First-principles data

α-Ga₂O₃ (R-3c) doped with Ti on 1.56% of the Ga sites (6.5×10²⁰ cm⁻³), periodic neutral doping, host r2SCAN lattice, site symmetry 1, without spin-orbit coupling
functional: TASK on r²SCAN geometries
remark: not checked against measurements; another form is close in energy, and other methods may prefer it
mean energy of the lowest minority-spin Ti d level in the conduction band (above the valence band edge): 6.11 eV
bottom of the lowest minority-spin Ti d level in the conduction band (above the valence band edge): 6.01 eV
top of the lowest minority-spin Ti d level in the conduction band (above the valence band edge): 6.20 eV
filling of the lowest minority-spin Ti d level in the conduction band: 0.0 %
share on Ti of the lowest minority-spin Ti d level in the conduction band: 80 %

bare θ-TaN(0001), ending in Ta, etch step CHF3(g) → CF (on 3 Ta) + F (on 1 Ta) + F (on 3 Ta) + H (on 1 Ta), where that H hasn't left its own atom, but only leans on the surface (CHF3 breaking its C-F bond), 0.89 nm² cell
functional: transition-state theory on RPBE//r²SCAN+rVV10
remark: not checked against measurements; a structure isn't fully relaxed; its electronic state is in doubt; the surface is metastable, as it has a lower form
log10 of the rate of crossing the barrier in s⁻¹ (from the gas at 1 Torr, per free site, 25 °C): -17.5
log10 of the rate of crossing the barrier in s⁻¹ (from the gas at 1 Torr, per free site, 250 °C): -8.8
log10 of the rate of crossing the barrier in s⁻¹ (from the gas at 1 Torr, per free site, 600 °C): -3.9

product complex of the gas-phase reaction Ru(EtCp)(dmpd) + Si(NH2)4 → Ru(dmpd)(NH2) + Si(NH2)3(cyclo[C(CH2CH3)CHCHCHCH]), singlet; second reactant: a molecular model of an amino group; surface modeled: silicon nitride; dmpd: 2,4-dimethylpentadienyl
functional: ωB97M-V//ωB97X-D3(BJ)
remark: not checked against measurements
enthalpy at 298 K relative to the separated reactants: 146.2 kJ/mol

aqueous Zr(OH)₃-OZr(OH)₃ + F⁻ reaction (Zr–O cleavage, ZrO₂ cluster model), 3 additional explicit waters, etchant concentration 1 mol/L, via initial coordination of the entering group to the metal
functional: ωB97M-V/SMD//B3LYP-D4
remark: this method missed its lab check; includes the metal's uptake of water; the metal may hold too few waters; forms with a further bridge, which can be much lower, were left out
electronic energy of the reactant complex relative to the separated reactants: -140.2 kJ/mol
electronic energy of the first transition state relative to the separated reactants (Zr-F forms): -125.1 kJ/mol
electronic energy of the second transition state relative to the separated reactants (Zr-O breaks): -137.8 kJ/mol

Zr₄Al₃ (space group P6/mmm), randomly distributed substitutional Zr on Al sites, 14% of Al sites, equivalent to 6.2 per 100 total lattice sites
functional: LDA on PBEsol geometries
density of states at the Fermi level: 0.79 states/(eV atom)

clean amorphous HfO₂ with adsorbed BCl₃, molecular adsorption, coverage 0.84 nm⁻²
functional: r²SCAN+rVV10
remark: not checked against measurements; one small patch, and a learned potential made the glass; at best metastable, as a reacted form is lower in r2SCAN+rVV10
adsorption energy (negative if bound): -2.30 eV

surface reaction Si₂Cl₆(ads) → SiCl₂SiCl₃(ads) + Cl(ads) on Ni/Si-terminated NiSi(111) initially covered with CH₂CHCH₂ at 1.7 per nm², slab cell with a surface area of 1.16 nm²
functional: harmonic transition-state theory on RPBE//rev-vdW-DF2
remark: may be too fast, as any rise to the separated fragments isn't counted; the reactant is unbound in this method, so this means little
log10 of the forward rate constant in s⁻¹ (200 °C): 0.9
log10 of the forward rate constant in s⁻¹ (300 °C): 3.0
log10 of the forward rate constant in s⁻¹ (400 °C): 4.4

CH₃CH(CH₃)OH* → CH₃CH(CH₂)OH* + H* on Ru(0001) already carrying 4.9 × 10¹⁴ C₂H₅/cm², slab cell with a surface area of 1.02 nm²
functional: RPBE//rev-vdW-DF2
remark: the layer has a lower arrangement that the search missed; the search may have missed a lower arrangement of the layer; any barrier to entering the layer is left out
energy of the transition state relative to the gas-phase reactant: 1.99 eV

CH₃C(O)CHCCH* → CH₂C(O)CHCCH* + H* on the Sc/Si-terminated ScSi(010) surface (lattice constants c < a < b)
functional: r²SCAN+rVV10//rev-vdW-DF2
remark: the same calculation in rev-vdW-DF2 missed its lab check
activation barrier from the adsorbed reactant: 1.10 eV

amorphous Ga-Zn oxide (Ga:Zn = 2:1), O atom (bonded to 2 Ga and 1 Zn; 2.87 Å from the defect) at interstitial H (charge -1; as a hydroxyl; nearest metals Zn at 2.3 Å, Ga at 2.4 Å, Ga at 2.5 Å, Ga at 2.7 Å and Ga at 2.8 Å)
functional: LAK on r²SCAN geometries
remark: such values missed their lab check; a learned potential made the glass; metals trap two of the electrons; includes a lasting rearrangement of the glass
quadrupole coupling C_Q of ¹⁷O: 4.82 MHz

In-Ga-O in the amorphous phase (In:Ga at. ratio 2:1), Ga atom (neighbours O at 1.83, 1.84 and 1.86 Å; H at 1.61 Å; nearest metal Ga at 3.06 Å; 1.61 Å from the defect) at an O vacancy holding two H (charge +2; as one H on metal and a hydroxyl; the missing O was bonded to 2 In and 2 Ga; nearest metals Ga at 1.8 Å, Ga at 1.9 Å, In at 2.7 Å, In at 3.2 Å and Ga at 3.5 Å)
functional: r²SCAN ΔSCF
remark: not checked against measurements; a learned potential made the glass; includes a lasting rearrangement of the glass; without the cell's charged background, about 0.2 eV higher per unit of positive charge
core-level Ga 2p binding-energy shift (relative to its element's mean in the defect-free film): 0.59 eV

4H-SiC (space group P63mc), B on Si's site next to interstitial F, 4H polytype, charge -1, spin 1/2, on the quasi-cubic site of Si, about C1 symmetry, nucleus: C with 4 Si at 1.88 to 1.91 Å, 3.31 Å from the atom with the most spin
functional: DD-PBE0 on HSE06 geometries
remark: this charge is never the stable one
isotropic ¹³C hyperfine coupling a: 23.9 MHz
axial ¹³C hyperfine coupling b (A∥ = a + 2b): 2.68 MHz
net spin on the atom (in its Voronoi cell): 0.026 electrons